We ran RPBE at r²SCAN's lattice on a C-for-Al substitution neighboring a Si-for-Al substitution (CAl–SiAl) in alpha-Al2O3 (charge 0, C3 symmetry, local vibrational mode: the only one) (remark: its lab check passed, but had no case like this) and found that its harmonic wavenumber ν̃ is 950 cm-1.
We ran RPBE at r²SCAN's lattice on a N-for-O substitution neighboring a Si-for-In substitution (NO–SiIn) in bixbyite In2O3 (Ia-3) (charge +3, C1 symmetry, local vibrational mode: the 3rd highest of 6) (remark: its lab check passed, but had no case like this) and found that its harmonic wavenumber ν̃ is 721 cm-1.
We ran HSE06 at r²SCAN's lattice on a B-for-Si substitution (BSi) in zircon-type HfSiO4 (charge -1, D2d symmetry, local vibrational mode: the 2nd highest of 3, 2-fold degenerate, in a phonon gap) (remark: its lab check passed, but had no case like this) and found that its harmonic wavenumber ν̃ is 806 cm-1.
We ran r2SCAN meta-GGA on a Mg-for-Si substitution (MgSi) in beta-Si3N4 (charge 0, Cs symmetry, local vibrational mode: the 4th highest of 6, mostly of atoms other than the defect's Mg, in a phonon gap) (remark: its lab check passed, but had no case like this; a nearby empty level may soften the modes too much) and found that its harmonic wavenumber ν̃ is 826 cm-1, its harmonic frequency with ²⁶Mg replacing ²⁴Mg at the defect's Mg site is 824 cm-1 and its harmonic LVM frequency for ¹⁵N instead of ¹⁴N at one nitrogen located 1.96 Å from the defect magnesium is 810 cm-1.
We ran rev-vdW-DF2 on the band of the Si-H stretch of SiH bonded to four Si (one mode per cell) at the reacting site after the step SnH4(g) → SnH3* + H* (at an adatom and the nearest rest atom (bare Si and bare Si)) on clean Si(111)-2×2 with adatoms (1.5 nm² cell) (remark: the product may have lower forms) and found that its band position (harmonic approximation) is 2042 cm-1.
When a Na-for-Zn substitution neighboring interstitial H (Na_Zn–H_i) in wurtzite ZnO (charge 0, Cs symmetry, local vibrational mode: the highest of 4, mainly a stretch of O-H) is calculated with RPBE at r²SCAN's lattice, the harmonic wavenumber ν̃ is 3499 cm-1.
We ran HSE06 at r²SCAN's lattice on Ti on Ga's site next to interstitial O in β-Ga2O3 (C2/m) (charge +1, at a 6-fold site of Ga and a 3-fold site of O, C1 symmetry, local vibrational mode: the only one, mainly a stretch of O-O) (remark: its lab check passed, but had no case like this) and found that its harmonic wavenumber ν̃ is 990 cm-1.
We ran rev-vdW-DF2 on the band of the C-H stretch of CH bonded to three Si (one mode per cell) at the reacting site before the step H* + H* → H2(g) (at an atom of a step's edge and the lower terrace's nearest (C-H and Si-H); with very narrow terraces) on H-terminated 4H-SiC(0001) with bilayer steps (2.6 nm² cell) and found that its band position (harmonic approximation) is 2925 cm-1.
We ran rev-vdW-DF2 on the band of the Hf-N stretch of N bonded to two C and Hf (mixed with the rock of CH3 bonded to C; skeletal bend at N bonded to two C and Hf; the highest in wavenumber of 3 such; one mode per cell) at the reacting site after the step O-H* + Hf(NEtMe)4 → O-Hf(NEtMe)3* + HNEtMe on amorphous SiO2 with 4.1 OH/nm² (1.5 nm² cell) (remark: such values missed their lab check in r2SCAN+rVV10; one small patch, and a learned potential made the glass; the product may have lower forms) and found that its band position (harmonic approximation) is 562 cm-1.
We ran PBEsol at r²SCAN's lattice on a N-for-O substitution neighboring a N-for-O substitution (NO–NO) in InGaZnO4 (P2/m) (Ga and Zn ordered in rows, charge +1, Ci but nearly C2h symmetry, local vibrational mode: the 2nd highest of 3 found about its light atoms) (remark: its lab check passed, but had no case like this; the defect has a further local mode, which wasn't calculated) and found that its harmonic wavenumber ν̃ is 750 cm-1.
When a N-for-S substitution neighboring a Ta-for-Mo substitution (NS–TaMo) in molybdenite (MoS2) (P63/mmc) (2H polytype, at the measured lattice, charge 0, Cs symmetry, local vibrational mode: the highest of 4, mainly a stretch of Ta-N) is calculated with RPBE, the harmonic wavenumber ν̃ is 599 cm-1.
We ran GGA-PBEsol on the band of the symmetric N-H stretch of weakly hydrogen-bonded NH2 bonded to Al (4 modes per cell) at the reacting site after the step N-H* + MoO2Cl2 → N-MoO2Cl* + HCl on AlN(10-10) with 1 ML NH2 atop surface Al and 1 ML H atop surface N (one per site) (0.9 nm² cell) (remark: the product may have lower forms) and found that its ω_harm (intensity-weighted mean) is 3308 cm-1.